Computed values

Q: What does DFT-PBEsol give for the band of the bend of OH bonded to Si (mixed with the Si-O stretch of OH bonded to Si; motion of the slab's own bonds; the highest in wavenumber of 3 such; one mode per cell) at the reacting site before the step O-H* + O-MoOCl3* → (O)2MoOCl2* + HCl (earlier: MoOCl4 binds at O-H and loses Cl as HCl) on OH-terminated amorphous SiO2 (4.1 OH nm⁻²) (1.5 nm² cell) (remark: not checked against measurements; one small patch, and a learned potential made the glass)?
A: The infrared intensity (per cell, field normal to the surface) is 27 km/mol.